Computed values

| Compound | Symmetry | Theory | Remark | Result |
|---|---|---|---|---|
| trigonal Ge2Se3Sn | P3m1 | GGA-PBEsol | doubtful | shear modulus (Hill average) 31.77 GPa; Young's modulus (Hill average) 78.54 GPa; elastic constant C11 109.5 GPa; elastic constant C12 24.62 GPa; elastic constant C13 33.78 GPa; elastic constant C33 58.19 GPa |
| Sr2TiPbO6 | P4/mmm | GGA-PBE | - | shear modulus (Hill average) 75.57 GPa; Young's modulus (Hill average) 190.7 GPa; elastic constant C11 253.9 GPa; elastic constant C12 76.27 GPa; elastic constant C13 72.36 GPa |